BeHg6Te7 [R3], neutral Cu interstitial, 28-atom cell by optB86b-vdW -> computed E<sub>LUMO</sub> − E<sub>HOMO</sub> 0.000 eV
chalcopyrite AgGaS2 [I-42d], Pd substituting for Ag, 25% Pd by TASK -> computed E<sub>LUMO</sub> − E<sub>HOMO</sub> 0.309 eV
rhombohedral Al<sub>5</sub>As<sub>4</sub>Ga<sub>2</sub>Sb<sub>3</sub> [No. 160], V<sub>Al</sub><sup>0</sup> defect (site 4 of 5), calculated in a cell of 42 atoms by PBEsol (remark: doubtful: it relaxed to a cell whose proportions differ from the given one's by over 8%) -> computed E<sub>LUMO</sub> − E<sub>HOMO</sub> 0.000 eV
orthorhombic Hg<sub>3</sub>Se<sub>2</sub>Te [No. 25], V<sub>Se</sub><sup>0</sup> defect (site 1 of 3), calculated in a cell of 24 atoms by rev-vdW-DF2 -> computed E<sub>LUMO</sub> − E<sub>HOMO</sub> 0.000 eV
rhombohedral Cd<sub>3</sub>Se<sub>4</sub>TeZn<sub>2</sub> [No. 160], V<sub>Zn</sub><sup>0</sup> defect (next to 3 Se and 1 Te), calculated in a cell of 40 atoms by HSE06 -> computed E<sub>LUMO</sub> − E<sub>HOMO</sub> 0.000 eV
trigonal Cd<sub>2</sub>HgSe<sub>2</sub>Te [No. 156] by rSCAN -> computed E<sub>LUMO</sub> − E<sub>HOMO</sub> 0.000 eV
stannite Cu2CdSnSe4 [I-42m], Be substituting for Cu, 1 in 10 by r2SCAN+D3(BJ)-ATM -> computed E<sub>LUMO</sub> − E<sub>HOMO</sub> 0.000 eV
monoclinic In<sub>7</sub>P<sub>5</sub>Sb<sub>2</sub> [No. 8], Zn<sub>In</sub> defect (site 6 of 7), 1 out of 21 by PBEsol -> computed E<sub>LUMO</sub> − E<sub>HOMO</sub> 0.000 eV
trigonal Pd<sub>2</sub>Se<sub>3</sub>Tl [No. 164], Cu<sub>Pd</sub> defect (6-fold site), 1 out of 12 by vdW-DF-C09 (remark: doubtful) -> computed E<sub>LUMO</sub> − E<sub>HOMO</sub> 0.000 eV
monoclinic AsNbPTa [No. 7] by HSE06 -> computed E<sub>LUMO</sub> − E<sub>HOMO</sub> 0.000 eV
lithium niobate-type GeO<sub>3</sub>Zn, Re<sub>Ge</sub> defect, 1 out of 8 by HSE06 -> computed E<sub>LUMO</sub> − E<sub>HOMO</sub> 1.970 eV, net magnetic moment of the simulation cell (spin only) 3 Bohr magnetons
monoclinic CdSeTeZn [No. 6], Bi<sub>Te</sub> defect (next to 1 Cd and 3 Zn), 1 out of 8 by vdW-DF3-opt1 -> computed E<sub>LUMO</sub> − E<sub>HOMO</sub> 0.000 eV
monoclinic CuGaSe<sub>3</sub>Zn [No. 8], In<sub>Zn</sub> defect, 1 out of 6 by LDA -> computed E<sub>LUMO</sub> − E<sub>HOMO</sub> 0.000 eV
monoclinic AlAs<sub>5</sub>In<sub>6</sub>P<sub>2</sub> [No. 8], V<sub>In</sub><sup>0</sup> defect (site 3 of 6), calculated in a cell of 42 atoms by HSE06 -> computed E<sub>LUMO</sub> − E<sub>HOMO</sub> 0.000 eV
orthorhombic CrCsI<sub>3</sub> [No. 60], Se<sub>I</sub> defect (site 1 of 2), 1 out of 24 by HSE06 -> computed E<sub>LUMO</sub> − E<sub>HOMO</sub> 0.529 eV, net magnetic moment of the simulation cell (spin only) 31 Bohr magnetons, maximum local spin moment 3.797 Bohr magnetons
In8P4As3Sb [P3m1] by HSE06 -> computed E<sub>LUMO</sub> − E<sub>HOMO</sub> 0.054 eV
orthorhombic AsIn<sub>2</sub>P [No. 25], V<sub>In</sub><sup>0</sup> defect (site 2 of 5), calculated in a cell of 32 atoms by r2SCAN0 (remark: doubtful: the moment doesn't fit the electron count, so bands are partly filled on this k-mesh) -> computed E<sub>LUMO</sub> − E<sub>HOMO</sub> 0.000 eV, net magnetic moment of the simulation cell (spin only) 1.5 Bohr magnetons, maximum local spin moment 0.268 Bohr magnetons
Ba3SeF3 [R-3], Sb substituting for Se, 1 in 4 by CAM-B3LYP -> computed E<sub>LUMO</sub> − E<sub>HOMO</sub> 2.633 eV, net magnetic moment of the simulation cell (spin only) 1 Bohr magnetons, maximum local spin moment 0.023 Bohr magnetons
monoclinic Ag<sub>2</sub>O<sub>3</sub>S [No. 14], Ga<sub>S</sub> defect, 1 out of 8 by DSH -> computed E<sub>LUMO</sub> − E<sub>HOMO</sub> 1.704 eV, net magnetic moment of the simulation cell (spin only) 1 Bohr magnetons, maximum local spin moment 0.347 Bohr magnetons
TiPtO4 [I41md], P substituting for O (next to 2 Pt and 1 Ti), 1 in 24 by r2SCANh -> computed E<sub>LUMO</sub> − E<sub>HOMO</sub> 0.848 eV, net magnetic moment of the simulation cell (spin only) 1 Bohr magnetons, maximum local spin moment 0.402 Bohr magnetons
rhombohedral Al<sub>4</sub>C<sub>3</sub>, Re<sub>Al</sub> defect (4-fold site), 1 out of 28 by HSE06 -> computed E<sub>LUMO</sub> − E<sub>HOMO</sub> 1.169 eV
hexagonal GaTe [No. 194], Be<sub>Ga</sub> defect, 25% Be-doped by LAK -> computed E<sub>LUMO</sub> − E<sub>HOMO</sub> 0.000 eV
monoclinic Ge<sub>5</sub>Si [No. 5], V<sub>Ge</sub><sup>0</sup> defect (site 2 of 6), calculated in a cell of 48 atoms by HSE06 -> computed E<sub>LUMO</sub> − E<sub>HOMO</sub> 0.197 eV
tetragonal CsCuK<sub>4</sub>O<sub>2</sub>Se [No. 123], N<sub>O</sub> defect, 1 out of 8 by HSE06+SOC -> computed E<sub>LUMO</sub> − E<sub>HOMO</sub> 1.527 eV, net magnetic moment of the simulation cell (spin only) 1 Bohr magnetons, maximum local spin moment 0.466 Bohr magnetons, largest absolute orbital contribution to an atom's magnetic moment 0.297 Bohr magnetons
orthorhombic BrTe<sub>2</sub> [No. 62], I<sub>Te</sub> defect (site 1 of 4), 1 out of 32 by BEEF-vdW -> computed E<sub>LUMO</sub> − E<sub>HOMO</sub> 0.000 eV
GaAl2P3 [P3m1], Ge substituting for Ga (site 2 of 2), 1 in 8 by DD-r2SCANH -> computed E<sub>LUMO</sub> − E<sub>HOMO</sub> 0.000 eV
NiWO4 [P2/c], Sb substituting for W, 1 in 4 by CAM-B3LYP (remark: not the ground state) -> computed E<sub>LUMO</sub> − E<sub>HOMO</sub> 4.445 eV, net magnetic moment of the simulation cell (spin only) 7 Bohr magnetons, maximum local spin moment 1.754 Bohr magnetons
In7GaSe8, neutral Ga-on-Se antisite (site 3 of 4) in a sheet, 32-atom cell by r2SCAN -> computed E<sub>LUMO</sub> − E<sub>HOMO</sub> 0.000 eV
tetragonal Cu<sub>2</sub>S<sub>4</sub>SnZn [No. 121], Be<sub>Zn</sub> defect, 1 out of 4 by TM -> computed E<sub>LUMO</sub> − E<sub>HOMO</sub> 0.187 eV
triclinic As<sub>14</sub>Au<sub>2</sub>Te<sub>19</sub> [No. 1], intermediate pair configuration by HSE06 -> computed E<sub>LUMO</sub> − E<sub>HOMO</sub> 0.000 eV
pseudo-hollandite Cr<sub>5</sub>S<sub>8</sub>Tl, V<sub>Cr</sub><sup>0</sup> defect (site 2 of 3), calculated in a cell of 28 atoms by LDA (remark: not the ground state) -> computed E<sub>LUMO</sub> − E<sub>HOMO</sub> 0.000 eV
hexagonal GaMo<sub>3</sub>Se<sub>3</sub> [No. 176], Zn<sub>Ga</sub> defect, 1 out of 4 by GFN1-xTB (tight binding) -> computed E<sub>LUMO</sub> − E<sub>HOMO</sub> 0.000 eV